Calculated properties

Compound, System, Functional, Remark, Result
gaseous Mo(CO)5(NMe3), name: pentacarbonyl(trimethylamine)molybdenum, binary-encounter-Bethe (BEB) theory on G0W0 levels//ωB97X-D3(BJ), not checked against measurements, total electron impact ionisation cross-section at 8 eV 0.261 Å²; total electron impact ionisation cross-section at 10 eV 1.47 Å²; total electron impact ionisation cross-section at 12 eV 2.67 Å²; total electron impact ionisation cross-section at 15 eV 4.72 Å²; total electron impact ionisation cross-section at 20 eV 11.1 Å²; total electron impact ionisation cross-section at 30 eV 21.3 Å²
gaseous In(OH)(Me-amd)2, "name: bis(N,N'-dimethylacetamidinato)(hydroxo)indium", binary-encounter-Bethe (BEB) theory on Hartree-Fock orbitals with an ωB97M-V threshold, not checked against measurements, total electron impact ionisation cross-section at 8 eV 0.108 Å²; total electron impact ionisation cross-section at 10 eV 0.736 Å²; total electron impact ionisation cross-section at 12 eV 1.69 Å²; total electron impact ionisation cross-section at 15 eV 4.15 Å²; total electron impact ionisation cross-section at 20 eV 10.6 Å²; total electron impact ionisation cross-section at 30 eV 21.0 Å²
gaseous MgMe, name: methylmagnesium, binary-encounter-Bethe (BEB) theory on G0W0 levels//ωB97X-D3(BJ), not checked against measurements, total electron impact ionisation cross-section at 8 eV 0.361 Å²; total electron impact ionisation cross-section at 10 eV 1.02 Å²; total electron impact ionisation cross-section at 12 eV 1.85 Å²; total electron impact ionisation cross-section at 15 eV 3.09 Å²; total electron impact ionisation cross-section at 20 eV 4.78 Å²; total electron impact ionisation cross-section at 30 eV 6.59 Å²
gaseous Sn(NHMe)(NEtMe), name: (ethylmethylamido)(methylamido)tin, binary-encounter-Bethe (BEB) theory on Hartree-Fock orbitals with an ωB97M-V threshold, not checked against measurements, total electron impact ionisation cross-section at 8 eV 0.0704 Å²; total electron impact ionisation cross-section at 10 eV 0.757 Å²; total electron impact ionisation cross-section at 12 eV 1.86 Å²; total electron impact ionisation cross-section at 15 eV 3.80 Å²; total electron impact ionisation cross-section at 20 eV 8.07 Å²
gaseous Mg(allyl)2, name: bis(allyl)magnesium, binary-encounter-Bethe (BEB) theory on G0W0 levels//ωB97X-D3(BJ), not checked against measurements, total electron impact ionisation cross-section at 8 eV 0.0835 Å²; total electron impact ionisation cross-section at 10 eV 1.15 Å²; total electron impact ionisation cross-section at 12 eV 2.18 Å²; total electron impact ionisation cross-section at 15 eV 4.46 Å²; total electron impact ionisation cross-section at 20 eV 8.78 Å²; total electron impact ionisation cross-section at 30 eV 14.8 Å²
gaseous Rh(EtCp)(C2H4)2, name: (ethylcyclopentadienyl)bis(ethylene)rhodium, binary-encounter-Bethe (BEB) theory on G0W0 levels//ωB97X-D3(BJ), not checked against measurements, total electron impact ionisation cross-section at 8 eV 0.208 Å²; total electron impact ionisation cross-section at 10 eV 1.54 Å²; total electron impact ionisation cross-section at 12 eV 3.59 Å²; total electron impact ionisation cross-section at 15 eV 7.90 Å²; total electron impact ionisation cross-section at 20 eV 16.0 Å²; total electron impact ionisation cross-section at 30 eV 27.4 Å²
gaseous ReO(NH2), name: amidooxorhenium, binary-encounter-Bethe (BEB) theory on G0W0 levels//ωB97X-D3(BJ), not checked against measurements, total electron impact ionisation cross-section at 8 eV 0.0661 Å²; total electron impact ionisation cross-section at 10 eV 0.586 Å²; total electron impact ionisation cross-section at 12 eV 1.32 Å²; total electron impact ionisation cross-section at 15 eV 2.68 Å²; total electron impact ionisation cross-section at 20 eV 4.91 Å²; total electron impact ionisation cross-section at 30 eV 7.77 Å²
gaseous Ru(CO)4(NH3), name: amminetetracarbonylruthenium, binary-encounter-Bethe (BEB) theory on G0W0 levels//ωB97X-D3(BJ), not checked against measurements, total electron impact ionisation cross-section at 8 eV 0.0973 Å²; total electron impact ionisation cross-section at 10 eV 0.909 Å²; total electron impact ionisation cross-section at 12 eV 1.96 Å²; total electron impact ionisation cross-section at 15 eV 3.41 Å²; total electron impact ionisation cross-section at 20 eV 7.49 Å²; total electron impact ionisation cross-section at 30 eV 14.1 Å²
gaseous W(C6H6)2, name: bis(benzene)tungsten, binary-encounter-Bethe (BEB) theory on G0W0 levels//ωB97X-D3(BJ), not checked against measurements, total electron impact ionisation cross-section at 8 eV 3.22 Å²; total electron impact ionisation cross-section at 10 eV 5.59 Å²; total electron impact ionisation cross-section at 12 eV 8.44 Å²; total electron impact ionisation cross-section at 15 eV 13.3 Å²; total electron impact ionisation cross-section at 20 eV 21.4 Å²; total electron impact ionisation cross-section at 30 eV 32.1 Å²
gaseous SiBr(NMe2)2, name: bromobis(dimethylamido)silicon, binary-encounter-Bethe (BEB) theory on G0W0 levels//ωB97X-D3(BJ), not checked against measurements, total electron impact ionisation cross-section at 8 eV 0.0717 Å²; total electron impact ionisation cross-section at 10 eV 0.631 Å²; total electron impact ionisation cross-section at 12 eV 1.91 Å²; total electron impact ionisation cross-section at 15 eV 4.64 Å²; total electron impact ionisation cross-section at 20 eV 10.2 Å²; total electron impact ionisation cross-section at 30 eV 18.0 Å²
gaseous Zn(Me-amd), "name: (N,N'-dimethylacetamidinato)zinc", binary-encounter-Bethe (BEB) theory on G0W0 levels//ωB97X-D3(BJ), not checked against measurements, total electron impact ionisation cross-section at 8 eV 0.252 Å²; total electron impact ionisation cross-section at 10 eV 0.998 Å²; total electron impact ionisation cross-section at 12 eV 1.94 Å²; total electron impact ionisation cross-section at 15 eV 3.69 Å²; total electron impact ionisation cross-section at 20 eV 7.41 Å²; total electron impact ionisation cross-section at 30 eV 12.8 Å²
gaseous SbI2, name: antimony diiodide, binary-encounter-Bethe (BEB) theory on G0W0 levels//ωB97X-D3(BJ), not checked against measurements, total electron impact ionisation cross-section at 8 eV 0.000880 Å²; total electron impact ionisation cross-section at 10 eV 0.545 Å²; total electron impact ionisation cross-section at 12 eV 2.56 Å²; total electron impact ionisation cross-section at 15 eV 6.03 Å²; total electron impact ionisation cross-section at 20 eV 10.2 Å²; total electron impact ionisation cross-section at 30 eV 14.7 Å²
gaseous SiH2(OMe2), name: (dimethyl ether)dihydridosilicon, binary-encounter-Bethe (BEB) theory on G0W0 levels//ωB97X-D3(BJ), not checked against measurements, total electron impact ionisation cross-section at 8 eV 0.103 Å²; total electron impact ionisation cross-section at 10 eV 0.906 Å²; total electron impact ionisation cross-section at 12 eV 1.78 Å²; total electron impact ionisation cross-section at 15 eV 3.22 Å²; total electron impact ionisation cross-section at 20 eV 5.92 Å²; total electron impact ionisation cross-section at 30 eV 9.72 Å²
gaseous AsMe2(NiPr2), name: (diisopropylamino)dimethylarsine, binary-encounter-Bethe (BEB) theory on Hartree-Fock orbitals with an ωB97M-V threshold, not checked against measurements, total electron impact ionisation cross-section at 8 eV 0.103 Å²; total electron impact ionisation cross-section at 10 eV 0.756 Å²; total electron impact ionisation cross-section at 12 eV 1.58 Å²; total electron impact ionisation cross-section at 15 eV 3.79 Å²; total electron impact ionisation cross-section at 20 eV 9.92 Å²; total electron impact ionisation cross-section at 30 eV 19.0 Å²
gaseous Mo(C2H4)(CO)5, name: pentacarbonyl(ethylene)molybdenum, binary-encounter-Bethe (BEB) theory on G0W0 levels//ωB97X-D3(BJ), not checked against measurements, total electron impact ionisation cross-section at 8 eV 0.0362 Å²; total electron impact ionisation cross-section at 10 eV 1.05 Å²; total electron impact ionisation cross-section at 12 eV 2.16 Å²; total electron impact ionisation cross-section at 15 eV 3.97 Å²; total electron impact ionisation cross-section at 20 eV 9.03 Å²; total electron impact ionisation cross-section at 30 eV 17.3 Å²
gaseous Cr(CO)4(SMe2), name: tetracarbonyl(dimethyl sulfide)chromium, binary-encounter-Bethe (BEB) theory on G0W0 levels//ωB97X-D3(BJ), not checked against measurements, total electron impact ionisation cross-section at 8 eV 0.245 Å²; total electron impact ionisation cross-section at 10 eV 0.992 Å²; total electron impact ionisation cross-section at 12 eV 1.91 Å²; total electron impact ionisation cross-section at 15 eV 3.63 Å²; total electron impact ionisation cross-section at 20 eV 8.91 Å²; total electron impact ionisation cross-section at 30 eV 17.2 Å²
gaseous GaMe2, name: dimethylgallium, binary-encounter-Bethe (BEB) theory on G0W0 levels//ωB97X-D3(BJ), not checked against measurements, total electron impact ionisation cross-section at 8 eV 0.149 Å²; total electron impact ionisation cross-section at 10 eV 0.510 Å²; total electron impact ionisation cross-section at 12 eV 1.04 Å²; total electron impact ionisation cross-section at 15 eV 2.11 Å²; total electron impact ionisation cross-section at 20 eV 4.47 Å²; total electron impact ionisation cross-section at 30 eV 7.55 Å²
gaseous VF, name: vanadium monofluoride, binary-encounter-Bethe (BEB) theory on G0W0 levels//ωB97X-D3(BJ), not checked against measurements, total electron impact ionisation cross-section at 8 eV 0.0905 Å²; total electron impact ionisation cross-section at 10 eV 0.517 Å²; total electron impact ionisation cross-section at 12 eV 0.980 Å²; total electron impact ionisation cross-section at 15 eV 1.68 Å²; total electron impact ionisation cross-section at 20 eV 2.84 Å²; total electron impact ionisation cross-section at 30 eV 4.27 Å²
gaseous Si(NMe2)2, name: bis(dimethylamido)silicon, binary-encounter-Bethe (BEB) theory on G0W0 levels//ωB97X-D3(BJ), not checked against measurements, total electron impact ionisation cross-section at 8 eV 0.00352 Å²; total electron impact ionisation cross-section at 10 eV 0.727 Å²; total electron impact ionisation cross-section at 12 eV 1.81 Å²; total electron impact ionisation cross-section at 15 eV 3.83 Å²; total electron impact ionisation cross-section at 20 eV 8.39 Å²; total electron impact ionisation cross-section at 30 eV 14.9 Å²
gaseous SiH2(NMe2), name: (dimethylamido)dihydridosilicon, binary-encounter-Bethe (BEB) theory on G0W0 levels//ωB97X-D3(BJ), not checked against measurements, total electron impact ionisation cross-section at 8 eV 0.108 Å²; total electron impact ionisation cross-section at 10 eV 0.500 Å²; total electron impact ionisation cross-section at 12 eV 1.06 Å²; total electron impact ionisation cross-section at 15 eV 2.38 Å²; total electron impact ionisation cross-section at 20 eV 5.29 Å²; total electron impact ionisation cross-section at 30 eV 9.38 Å²
gaseous IrCp(PMe3), name: (cyclopentadienyl)(trimethylphosphine)iridium, binary-encounter-Bethe (BEB) theory on G0W0 levels//ωB97X-D3(BJ), not checked against measurements, total electron impact ionisation cross-section at 8 eV 1.07 Å²; total electron impact ionisation cross-section at 10 eV 3.13 Å²; total electron impact ionisation cross-section at 12 eV 5.45 Å²; total electron impact ionisation cross-section at 15 eV 9.68 Å²; total electron impact ionisation cross-section at 20 eV 17.4 Å²; total electron impact ionisation cross-section at 30 eV 27.7 Å²
gaseous TiCpCl, name: chloro(cyclopentadienyl)titanium, binary-encounter-Bethe (BEB) theory on G0W0 levels//ωB97X-D3(BJ), not checked against measurements, total electron impact ionisation cross-section at 8 eV 0.0969 Å²; total electron impact ionisation cross-section at 10 eV 0.496 Å²; total electron impact ionisation cross-section at 12 eV 1.63 Å²; total electron impact ionisation cross-section at 15 eV 4.06 Å²; total electron impact ionisation cross-section at 20 eV 8.26 Å²; total electron impact ionisation cross-section at 30 eV 14.1 Å²
gaseous TiH, name: titanium monohydride, binary-encounter-Bethe (BEB) theory on G0W0 levels//ωB97X-D3(BJ), not checked against measurements, total electron impact ionisation cross-section at 8 eV 0.346 Å²; total electron impact ionisation cross-section at 10 eV 1.07 Å²; total electron impact ionisation cross-section at 12 eV 1.99 Å²; total electron impact ionisation cross-section at 15 eV 3.11 Å²; total electron impact ionisation cross-section at 20 eV 4.35 Å²; total electron impact ionisation cross-section at 30 eV 5.52 Å²